Computed values

Compound	Case	Functional	Remark	Final-state energy with products adsorbed, relative to reactants at infinite separation [eV]	Overall reaction energy, separated reactants to separated products [eV]	by-product desorption energy [eV]
amorphous SiO2 with 4.1 OH per nm²	reaction C8H11O2Si* + H2O → C8H12O3Si + H* at a full inhibitor layer of trimethoxy(phenyl)silane (bound by SiPh(OMe)3 + H* → SiC8H11O2* + CH4O; 2.1 per nm²), 1.45 nm² cell	HSE06-D3(BJ)//r2SCAN+rVV10	r2SCAN+rVV10 missed its lab check on layers' densities and losses; one patch of a glass that a learned potential made; the slab has a lower form	-0.06	0.94	1.00